DFT results

YSc2In2N5 in I4mm
functional: DFT-PBEsol
average volume per atom: 12.4 Å³ per atom